Computed values

[r2SCAN+rVV10] vitreous Ta2O5, reaction Ta-O + H2O → Ta-OH + H-O of one molecule with one Ta-O bond, in the pre-reactive complex formed at one typical 2.07 Å bond, where the Ta to be attacked has 6 O neighbours in the host and the leaving O binds 3 Ta at 106° and 106° to that bond (remark: a learned potential made the glass; other bonds change too): separation between the Ta under attack and the departing O = 2.11 Å, distance from the molecule-derived O to the attacked Ta site = 2.41 Å, separation of the migrating hydrogen from the molecule-derived oxygen = 1.04 Å, distance between the leaving O and the transferred H = 2.82 Å